bismuth sulfide [R3̄m] by HSE06+D3 → formation energy -0.4 eV atom⁻¹ [experiment: Bi2S3 (bismuthinite, Pnma): formation enthalpy = -143.1 kJ/mol]
W₇Ta₆NaSb₂ [P4/mmm] by r2SCAN → magnetic moment 0.0 μB per atom
Al₃Pt₁₇Fe₁₀ [P1̄] by r2SCAN → calculated energy gap 0.0 eV
RbFrS (112̄4) surface [P6₃/mmc] by r²SCAN+rVV10 → depth of the conduction band minimum below the vacuum level in semilocal DFT 0.04 eV, semilocal IP 2.68 eV
GeSiB₆ (010) surface [Imma] by r2SCAN → surface energy σ 2.0 J/m²
Ta₃C [P6₃/mmc] by r2SCAN → theoretical density 15.23 g/cm^3, formation energy ΔEcp relative to the most competing phases 165 meV per atom, cohesive energy 8.23 eV atom⁻¹, N(EF) 0.87 per eV per atom
V₂Nb₃Ge₃C [P6₃/mcm] by r²SCAN+rVV10 → volume 14 Å3/atom
In4GaAs5 [I-4] by the study of doping limits (r²SCAN, against HSE06's band edges) → p-type doping limit relative to the valence band maximum -0.57 eV, n-type doping limit (E_CBM − EF) -1.12 eV
Ta₂La₂O₇Br₂ [P4₂/m] by r2SCAN → theoretical density 6.97 g/cm^3, cohesive energy 6.71 eV atom⁻¹
ThAl3 [P63/mmc] by r²SCAN, from the Fermi surface → average unscreened plasma frequency 4.58 eV
Fe2VGa [Fm-3m], (110) surface by r²SCAN+rVV10 → WF 4.8 eV
Y17Ga6CmO36 [Cm] by r2SCAN → bulk modulus B0 149 GPa